Calculated properties

Calculations on the reaction Ir(MeCp)(cod)* → Ir(MeCp)* + cod* on Ir(111) precovered with 5.6 NH per nm² (1.61 nm² cell, cod: 1,5-cyclooctadiene) with harmonic transition-state theory on rev-vdW-DF2 (remark: this method missed its lab check on clean surfaces' barriers; the layer has a lower arrangement that the search missed; the search may have missed a lower arrangement of the layer; the path may rise further; only an estimate, as no saddle converged; may be too fast, as any rise to the separated fragments isn't counted) yield a log10 of the forward rate constant in s⁻¹ (200 °C) of -10.1, a log10 of the forward rate constant in s⁻¹ (300 °C) of -5.9, a log10 of the forward rate constant in s⁻¹ (400 °C) of -2.9 and a log10 of the reaction probability per collision from the gas (300 °C, if the layer doesn't block it) of -15.0.
Calculations on the elementary step HCHO* ⟶ CH2* + O* on a Ru(0001) surface precovered with 2,3-dimethylbutadiene at 1.3 nm⁻² (1.59 nm² cell, dmbd: 2,3-dimethylbutadiene) with harmonic transition-state theory on rev-vdW-DF2 (remark: this method missed its lab check on clean surfaces' barriers) yield a log10 of the forward rate constant in s⁻¹ (200 °C) of 4.2, a log10 of the forward rate constant in s⁻¹ (300 °C) of 5.9, a log10 of the forward rate constant in s⁻¹ (400 °C) of 7.0 and a log10 of the backward rate constant in s⁻¹ (300 °C, per site at unit coverages) of -4.7.